DFT results

zirconium monotelluride (space group P4/nmm) by r²SCAN → bulk modulus 41 GPa
iron nickel cobalt germanide FeNiCo2Ge8 (space group Immm) by r2SCAN+rVV10 → atomic volume 16.6 Å³/atom